According to DFT-r2SCAN, orthorhombic Ca5ScMg6 in Immm has a unscreened plasma energy of free electrons of 4.22 eV, a least unscreened plasma energy over polarisations of 4.04 eV, a lowest plasmon of 10.02 eV, a plasmonic quality −ε1/ε2 at 633 nm of 0.72, a sunlight absorbed by an opaque piece of 33 % and a daylight through a 10 nm film of 42 %.

At the DFT-r2SCAN level, cubic YbAu in Pm-3m shows a unscreened plasma energy of free electrons of 5.46 eV, a lowest plasmon of 7.05 eV, a plasmonic quality −ε1/ε2 at 633 nm of 1.2, a sunlight absorbed by an opaque piece of 32 %, a daylight through a 10 nm film of 54 % and a mean interband ε2 from 800 to 2500 nm of 45.

At the DFT-r2SCAN level, TbPdSn in Pnma shows a unscreened plasma energy of free electrons of 3.75 eV, a least unscreened plasma energy over polarisations of 3.48 eV, a lowest plasmon of 13.75 eV, a sunlight absorbed by an opaque piece of 50 %, a daylight through a 10 nm film of 37 % and a width of hyperbolic range of 0.00 eV.

At the DFT-r2SCAN level, orthorhombic Pd2Al in Pnma shows a unscreened plasma energy of free electrons of 5.02 eV, a least unscreened plasma energy over polarisations of 3.90 eV, a lowest plasmon of 15.79 eV, a plasmonic quality −ε1/ε2 at 633 nm of 0.55, a sunlight absorbed by an opaque piece of 35 % and a daylight through a 10 nm film of 30 %.

According to r2SCAN+U, orthorhombic W2O4(PO4) in P212121 has a unscreened plasma energy of free electrons of 2.48 eV, a least unscreened plasma energy over polarisations of 0.19 eV, a lowest plasmon of 1.50 eV, a width of clear window above plasmon of 0.60 eV, a sunlight absorbed by an opaque piece of 70 % and a daylight through a 10 nm film of 74 %.

According to DFT-r2SCAN, trigonal TaV3C2As2 in P3m1 has a unscreened plasma energy of free electrons of 4.02 eV, a least unscreened plasma energy over polarisations of 3.84 eV, a lowest plasmon of 21.78 eV, a plasmonic quality −ε1/ε2 at 633 nm of 0.03, a sunlight absorbed by an opaque piece of 43 % and a daylight through a 10 nm film of 25 %.

At the DFT-r2SCAN level, monoclinic Ca3Au2Ga4 in C2/m shows a unscreened plasma energy of free electrons of 3.73 eV, a least unscreened plasma energy over polarisations of 2.65 eV, a lowest plasmon of 12.55 eV, a plasmonic quality −ε1/ε2 at 633 nm of 0.21, a sunlight absorbed by an opaque piece of 39 % and a daylight through a 10 nm film of 21 %.

At the DFT-r2SCAN level, orthorhombic Y2IrPtSi4 in Amm2 shows a unscreened plasma energy of free electrons of 4.98 eV, a least unscreened plasma energy over polarisations of 2.97 eV, a lowest plasmon of 17.93 eV, a plasmonic quality −ε1/ε2 at 633 nm of 0.07, a sunlight absorbed by an opaque piece of 42 % and a daylight through a 10 nm film of 32 %.

At the DFT-r2SCAN level, tetragonal SrPdCuGa2 in I-4m2 shows a unscreened plasma energy of free electrons of 5.53 eV, a least unscreened plasma energy over polarisations of 5.25 eV, a lowest plasmon of 12.39 eV, a plasmonic quality −ε1/ε2 at 633 nm of 0.77, a sunlight absorbed by an opaque piece of 30 % and a daylight through a 10 nm film of 37 %.

According to DFT-r2SCAN, cubic Nd6Pd13Zn4 in Im-3m has a unscreened plasma energy of free electrons of 2.95 eV, a lowest plasmon of 10.72 eV, a plasmonic quality −ε1/ε2 at 633 nm of 0.22, a sunlight absorbed by an opaque piece of 44 %, a daylight through a 10 nm film of 29 % and a mean interband ε2 from 800 to 2500 nm of 38.

At the DFT-r2SCAN level, Pd7Ge2Te in I4/mmm shows a unscreened plasma energy of free electrons of 4.84 eV, a least unscreened plasma energy over polarisations of 3.92 eV, a lowest plasmon of 13.36 eV, a plasmonic quality −ε1/ε2 at 633 nm of 0.19, a sunlight absorbed by an opaque piece of 40 % and a daylight through a 10 nm film of 27 %.

At the DFT-r2SCAN level, tetragonal AgZnAl2 in P4mm shows a unscreened plasma energy of free electrons of 9.24 eV, a least unscreened plasma energy over polarisations of 8.15 eV, a lowest plasmon of 13.44 eV, a plasmonic quality −ε1/ε2 at 633 nm of 0.78, a sunlight absorbed by an opaque piece of 17 % and a daylight through a 10 nm film of 12 %.

At the DFT-r2SCAN level, hexagonal LaIr4Ga in P6/mmm shows a unscreened plasma energy of free electrons of 3.47 eV, a least unscreened plasma energy over polarisations of 3.09 eV, a lowest plasmon of 13.40 eV, a plasmonic quality −ε1/ε2 at 633 nm of 0.16, a sunlight absorbed by an opaque piece of 38 % and a daylight through a 10 nm film of 21 %.

At the DFT-r2SCAN level, tetragonal La2RhCuAs2O2 in P-4m2 shows a unscreened plasma energy of free electrons of 3.57 eV, a least unscreened plasma energy over polarisations of 0.49 eV, a lowest plasmon of 1.61 eV, a width of clear window above plasmon of 0.00 eV, a sunlight absorbed by an opaque piece of 60 % and a daylight through a 10 nm film of 51 %.

According to DFT-r2SCAN, tetragonal Y2MgPd4Ga3 in P-4m2 has a unscreened plasma energy of free electrons of 4.52 eV, a least unscreened plasma energy over polarisations of 4.23 eV, a lowest plasmon of 12.92 eV, a plasmonic quality −ε1/ε2 at 633 nm of 0.94, a sunlight absorbed by an opaque piece of 33 % and a daylight through a 10 nm film of 44 %.

According to DFT-r2SCAN, orthorhombic SrLaNi2Sn4 in Amm2 has a unscreened plasma energy of free electrons of 4.08 eV, a least unscreened plasma energy over polarisations of 3.18 eV, a lowest plasmon of 13.27 eV, a sunlight absorbed by an opaque piece of 48 %, a daylight through a 10 nm film of 32 % and a width of hyperbolic range of 0.00 eV.

According to DFT-r2SCAN, Sc2Rh5Si in Pbam has a unscreened plasma energy of free electrons of 3.32 eV, a least unscreened plasma energy over polarisations of 2.72 eV, a lowest plasmon of 11.34 eV, a sunlight absorbed by an opaque piece of 43 %, a daylight through a 10 nm film of 18 % and a width of hyperbolic range of 0.00 eV.

At the DFT-r2SCAN level, tetragonal La3YRu8P8 in P4/mmm shows a unscreened plasma energy of free electrons of 3.77 eV, a least unscreened plasma energy over polarisations of 3.68 eV, a lowest plasmon of 17.16 eV, a sunlight absorbed by an opaque piece of 50 %, a daylight through a 10 nm film of 30 % and a width of hyperbolic range of 0.00 eV.

According to DFT-r2SCAN, tetragonal Zr6CuAl in I4/mmm has a unscreened plasma energy of free electrons of 3.78 eV, a least unscreened plasma energy over polarisations of 2.67 eV, a lowest plasmon of 16.12 eV, a plasmonic quality −ε1/ε2 at 633 nm of 0.31, a sunlight absorbed by an opaque piece of 40 % and a daylight through a 10 nm film of 26 %.

According to DFT-r2SCAN, La3Pd9PtB2 in P-3m1 has a unscreened plasma energy of free electrons of 2.72 eV, a least unscreened plasma energy over polarisations of 2.54 eV, a lowest plasmon of 9.55 eV, a plasmonic quality −ε1/ε2 at 633 nm of 0.03, a sunlight absorbed by an opaque piece of 46 % and a daylight through a 10 nm film of 28 %.

According to DFT-r2SCAN, Ti2MnGa2 in P4/mbm has a unscreened plasma energy of free electrons of 3.03 eV, a least unscreened plasma energy over polarisations of 2.62 eV, a lowest plasmon of 16.73 eV, a sunlight absorbed by an opaque piece of 47 %, a daylight through a 10 nm film of 26 % and a width of hyperbolic range of 0.00 eV.

According to DFT-r2SCAN, tetragonal HfPtAu in I4mm has a unscreened plasma energy of free electrons of 4.68 eV, a least unscreened plasma energy over polarisations of 4.14 eV, a lowest plasmon of 11.68 eV, an interband onset of 0.74 eV, a sunlight absorbed by an opaque piece of 56 % and a daylight through a 10 nm film of 37 %.

According to DFT-r2SCAN, TaNbMo2B4 in Amm2 has a unscreened plasma energy of free electrons of 5.90 eV, a least unscreened plasma energy over polarisations of 5.25 eV, a sunlight absorbed by an opaque piece of 40 %, a daylight through a 10 nm film of 26 %, a width of hyperbolic range of 0.00 eV and a mean interband ε2 from 800 to 2500 nm of 32.

At the DFT-r2SCAN level, orthorhombic Ni2Cu3Ga8 in Cmmm shows a unscreened plasma energy of free electrons of 7.52 eV, a least unscreened plasma energy over polarisations of 7.32 eV, a lowest plasmon of 14.84 eV, a plasmonic quality −ε1/ε2 at 633 nm of 0.02, a sunlight absorbed by an opaque piece of 28 % and a daylight through a 10 nm film of 18 %.

According to DFT-r2SCAN, SrIrZn3 in C2/m has a unscreened plasma energy of free electrons of 3.71 eV, a least unscreened plasma energy over polarisations of 2.05 eV, a lowest plasmon of 12.09 eV, a plasmonic quality −ε1/ε2 at 633 nm of 0.14, a sunlight absorbed by an opaque piece of 43 % and a daylight through a 10 nm film of 32 %.

At the DFT-r2SCAN level, rhombohedral Sc4CuZn2Ga in R-3m shows a unscreened plasma energy of free electrons of 3.92 eV, a lowest plasmon of 13.53 eV, a sunlight absorbed by an opaque piece of 49 %, a daylight through a 10 nm film of 29 %, a width of hyperbolic range of 0.00 eV and a mean interband ε2 from 800 to 2500 nm of 11.

At the DFT-r2SCAN level, HfPdAgAl in F-43m shows a unscreened plasma energy of free electrons of 4.28 eV, a lowest plasmon of 13.51 eV, an interband onset of 0.35 eV, a plasmonic quality −ε1/ε2 at 633 nm of 0.27, a sunlight absorbed by an opaque piece of 48 % and a daylight through a 10 nm film of 40 %.

At the DFT-r2SCAN level, monoclinic NiIr3 in C2/m shows a unscreened plasma energy of free electrons of 6.47 eV, a least unscreened plasma energy over polarisations of 4.31 eV, a plasmonic quality −ε1/ε2 at 633 nm of 0.69, a sunlight absorbed by an opaque piece of 22 %, a daylight through a 10 nm film of 10 % and a width of hyperbolic range of 0.00 eV.

At the DFT-r2SCAN level, hexagonal LaPd2Ag3 in P6/mmm shows a unscreened plasma energy of free electrons of 3.89 eV, a least unscreened plasma energy over polarisations of 3.28 eV, a lowest plasmon of 7.17 eV, a plasmonic quality −ε1/ε2 at 633 nm of 0.35, a sunlight absorbed by an opaque piece of 36 % and a daylight through a 10 nm film of 37 %.

At the DFT-r2SCAN level, monoclinic RhPt2B in Cm shows a unscreened plasma energy of free electrons of 5.37 eV, a least unscreened plasma energy over polarisations of 4.33 eV, a lowest plasmon of 22.69 eV, a plasmonic quality −ε1/ε2 at 633 nm of 0.49, a sunlight absorbed by an opaque piece of 32 % and a daylight through a 10 nm film of 24 %.

At the DFT-r2SCAN level, Co2NbSn in Fm-3m shows a unscreened plasma energy of free electrons of 3.31 eV, a lowest plasmon of 18.28 eV, a sunlight absorbed by an opaque piece of 50 %, a daylight through a 10 nm film of 10 % and a mean interband ε2 from 800 to 2500 nm of 8.4.

According to DFT-r2SCAN, rhombohedral Ca3MgPd8 in R3m has a unscreened plasma energy of free electrons of 3.79 eV, a least unscreened plasma energy over polarisations of 3.73 eV, a lowest plasmon of 8.74 eV, a plasmonic quality −ε1/ε2 at 633 nm of 0.56, a sunlight absorbed by an opaque piece of 37 % and a daylight through a 10 nm film of 32 %.